Simulation summary

reaction NH₃* + Br* → NH₂* + HBr* on Si-terminated Mo₅Si₃(110); rev-vdW-DF2; transition-state N–H bond length for the bond being broken 1.48 Å; TS H···Br distance (bond formation) 1.61 Å; magnitude of the imaginary frequency at the transition state in the rigid-slab approximation 637 1/cm; net adsorbate charge at the transition state from Bader analysis -0.49 e; zero-point energy contribution to the forward activation barrier -0.18 eV
N$_2$H$_4$(a) → NH$_2$NH(a) + H(a) on the Rh(211) surface with a preadsorbed chlorine density of 5.6 atoms/nm², 1.07 nm² of surface per periodic cell; rev-vdW-DF2 (remark: the layer rearranges into a higher form than its reference, and a lower one may exist); transition-state N–H bond length for the bond being broken 1.66 Å; magnitude of the imaginary frequency at the transition state in the rigid-slab approximation 644 1/cm; net adsorbate charge at the transition state from Bader analysis 0.06 e; zero-point energy contribution to the forward activation barrier -0.25 eV
step in which adsorbed NH₃ and adsorbed O react to give adsorbed NH₂ and adsorbed OH on Pt(111); rev-vdW-DF2 (remark: the saddle is mainly another motion than the bond's breaking); transition-state N–H bond length for the bond being broken 2.71 Å; TS H···O distance (bond formation) 0.98 Å; magnitude of the imaginary frequency at the transition state in the rigid-slab approximation 340 1/cm; net adsorbate charge at the transition state from Bader analysis -0.54 e; zero-point energy contribution to the forward activation barrier -0.12 eV
the reaction CH2NH2* → CH2NH* + H* on Al/Cu-terminated θ-CuAl2(101); rev-vdW-DF2; transition-state N–H bond length for the bond being broken 1.63 Å; magnitude of the imaginary frequency at the transition state in the rigid-slab approximation 1053 1/cm; net adsorbate charge at the transition state from Bader analysis -1.51 e; zero-point energy contribution to the forward activation barrier -0.24 eV
NH₃(ads) → NH₂(ads) + H(ads) on Ti₅Si₃(0001) with mixed Si/Ti termination; rev-vdW-DF2 (remark: the program warned about an electronic state); transition-state N–H bond length for the bond being broken 1.30 Å; magnitude of the imaginary frequency at the transition state in the rigid-slab approximation 1051 1/cm; net adsorbate charge at the transition state from Bader analysis -0.41 e; zero-point energy contribution to the forward activation barrier -0.20 eV